DFT results

formula & space group & system & method & result \\
\hline
cadmium zinc sulfide (Cd$_{2}$Zn$_{3}$S$_{5}$) & R3m & - & PBEsol & cell parameter a 3.904 Å; unit-cell parameter c 48.49 Å; crystallographic density D$_{x}$ 4.524 g/cc; average nearest-neighbor distance 2.357 Å; smallest interatomic separation 2.308 Å \\
rubidium fluoride (RbF) & Fm$\bar{3}$m & (001) surface, 13.7 Å slab & LDA & surface energy σ 0.23 J m⁻² \\